First-principles data

B2 CoFe [Pm-3m, No. 221]
functional: DFT-LDA
remark: doubtful: it includes the strain energy of another functional's geometry
formation enthalpy: 0.1 eV per atom